First-principles data

According to r²SCAN, the Y-Zn-Ga compound YZnGa (space group Imm2, No. 44) has a worst-axis ρ_0λ of 17.3 ×10⁻¹⁶ Ω m².

At the r²SCAN level, the Mn-Ni compound MnNi2 (space group I41/amd, No. 141) shows a worst-axis ρ_0λ of 14.5 ×10⁻¹⁶ Ω m² and a charge-current spin polarization P_j of 51 %.